DFT results

## TaMn2Ge (Fm-3m), (110) surface, 8.3 Å film
r2SCAN results
surface energy: 1.55 J/m2

## LiN3 (R-3m), (11-20) face, 8.1 Å thick film
WC results
remark: doubtful: it includes the strain energy of another functional's geometry
surface energy: 0.25 J/m2

## CaSe3Sn2 (C2/m), (010) face, 19.0 Å thick film
PBEsol+SOC results
remark: doubtful: it includes the strain energy of another functional's geometry
surface energy: 0.52 J/m2

## Cu2HfS3 (P21/m), (100) surface, 12.1 Å film
r²SCAN+D3(BJ)-ATM results
surface energy: 0.46 J/m2

## O2Rh (Pa-3), (110) face, 6.8 Å thick film
MACE-MPA-0 (machine-learned potential) results
surface energy: 1.17 J/m2

## ordered In0.25Al0.75Sb (R3m), (11-20) face, 11.1 Å thick film
r2SCAN results
surface energy: 0.57 J/m2

## Hg2MgS3 (Imm2), (010) face, 18.4 Å thick film
PBEsol results
surface energy: 0.26 J/m2

## AgCu2Ni (R3m), (11-20) face, 5.2 Å thick film
MACE-MPA-0 (machine-learned potential) results
surface energy: 1.22 J/m2

## AsIrTe (Pmn21), (100) face, 13.8 Å thick film
r2SCAN results
surface energy: 1.40 J/m2

## ScPo (P63/mmc), (11-20) surface, 4.0 Å film
BEEF-vdW results
remark: doubtful: it includes the strain energy of another functional's geometry
surface energy: 0.38 J/m2

## Br3CaCs (Cmcm), (100) face, 4.3 Å thick film
r2SCAN results
surface energy: 0.23 J/m2

## Sc8PdCu2 (C2/m), (110) surface, 8.9 Å film
PBEsol results
surface energy: 1.56 J/m2

## RuFeIrSi (F-43m), (110) surface, 8.3 Å film
r2SCAN results
surface energy: 2.04 J/m2

## AgCd2GaSe4 (Cm), (010) face, 10.4 Å thick film
PBEsol results
surface energy: 0.26 J/m2

## Mn2GaGe (I4mm), (110) surface, 5.7 Å film
HSE06 results
remark: doubtful: it includes the strain energy of another functional's geometry
surface energy: 0.92 J/m2

## HfO4W (P4/nmm), (100) face, 3.5 Å thick film
PET-OMat-S (machine-learned potential) results
surface energy: 1.14 J/m2